η-Hf₃N₂ (space group R3̄m, No. 166), Zr atom occupying a Hf lattice site (ZrHf) (3-fold site), 1/21 substitution by PBE → length of lattice vector a 3.220 Å, unit-cell parameter c 23.36 Å, avg. dopant–NN distance (3 neighbors) 2.319 Å, atomic volume change ΔΩ/Ω0 0.234 %
(112̄0)-oriented GaAlPSb surface (space group R3m, No. 160), thickness t = 8.2 Å by PBEsol → ionisation energy 4.9 eV
Sb4S3Te3 (space group Cm), sheet, 1 layer by HSE06@PBE (remark: doubtful) → EA 4.7 eV
(100)-oriented SnGeO₄ surface (space group Pmn2₁, No. 31), thickness t = 6.1 Å by PBEsol → avg. NN distance rNN 1.848 Å, z_max − z_min of the slab's atomic positions 6.017 Å, shortest interatomic distance d_min 1.759 Å
(112̄0)-oriented RuNi surface (space group R3̄m, No. 166), thickness t = 6.5 Å by PBEsol → work function φ 4.7 eV
(110)-oriented B2 TiCo surface, thickness t = 8.4 Å by vdW-DF → work function φ 3.7 eV
TiS, thin film exposing the (112̄0) face, about 8 Å thick, with selenium in place of the outermost sulfur by r2SCAN → net magnetic moment μ 0.4 μB/atom
(100)-oriented GeSiO₄ surface (space group Cmmm, No. 65), thickness t = 12.3 Å by PBE → ionisation energy 8.0 eV
Mn₃FeCo₄B₄ (space group Amm2, No. 38) by PBE → net magnetic moment μ 0.8 μB/atom
Hf3Ti2Se6Te4 (space group P3m1), neutral Hf vacancy (site 2 of 3), 45-atom cell by PBE+D3(BJ) → DOS within ~0.4 eV of EF 0.450 states/eV per atom
(100)-oriented KNi₂Se₂ surface (space group I4/mmm, No. 139), thickness t = 3.9 Å by PET-MAD-S 1.6 (machine-learned potential) → γ_surf 0.3 J m⁻²
InGa₂SbAs₂ (space group P3m1, No. 156) by HSE06 → calculated Eg 0.0 eV
(110)-oriented YSc₂In₂N₅ surface (space group C2/m, No. 12), thickness t = 9.4 Å by rVV10 (remark: doubtful: it includes the strain energy of another functional's geometry) → γ_surf 2.1 J m⁻²
δ-WN by PBE → formation energy -0.1 eV per atom; vs measured: formation enthalpy -24.5 kJ/mol (δ, WC-type, 298 K)
CuBrI (space group P4̄m2, No. 115), S atom occupying a Br lattice site (SBr), 1/8 substitution by PET-OMat-S (machine-learned potential) (remark: doubtful: it includes the strain energy of another functional's geometry) → substitution energy E_sub 1.5 eV
AlCl₃ (space group C2/m, No. 12), two-dimensional structure, 3-layer stack by PBE+D3(BJ) → avg. NN distance rNN 2.330 Å, vertical height h between the lowest and highest atoms 14.42 Å, mean interlayer distance 5.877 Å
W4Ge3Si5 (space group Amm2), Al substituting for Ge (site 2 of 3), 1 in 6 by LDA (remark: doubtful: it includes the strain energy of another functional's geometry) → substitution energy E_sub -0.6 eV
In2TeSe (space group R3m) by MACE-MPA-0+D3(BJ) (machine-learned potential) (remark: without LO-TO splitting) → ω_max(Γ) 206 1/cm
rhombohedral Bi₂Se₃, two-dimensional structure, 2-layer stack by PBE+D3(BJ) → cleavage energy 0.4 J m⁻²
rutile VO2 (space group P42/mnm), neutral V vacancy, 24-atom cell, V-rich by PBEsol → E_form 4.7 eV
Mg₂AgCuAs₂ (space group P4̄m2, No. 115), Ge atom occupying an As lattice site (GeAs), 1/8 substitution by PBE → DOS within ~0.4 eV of EF 0.165 states/eV per atom
TiS₂ (space group P6₃/mmc, No. 194), two-dimensional structure, 1-layer by rev-vdW-DF2 → ionisation energy 6.9 eV
LaIrSi₃ (space group I4mm, No. 107) by r2SCAN → DOS within ~0.2 eV of EF 0.306 states/eV per atom
(112̄0)-oriented GaAlNAs surface (space group P3m1, No. 156), thickness t = 7.1 Å by PBEsol → EA 4.1 eV